* Ru(0001) (clean surface), surface Ru atom (bonded to 9 Ru, and to Cl of the adsorbate; level with the adsorbate-free surface's top heavy atom; one of 2 alike) beside the adsorbed product of the step BCl3 → BCl2* + Cl*, adsorbed at a surface density of 0.99 × 10¹⁴ per cm²: r2SCAN+rVV10 (remark: the product may have lower forms) shortest bond length Ru-Ru 2.58 Å, longest bond length Ru-Ru 2.73 Å, bond length Ru-Cl (to the adsorbate) 2.47 Å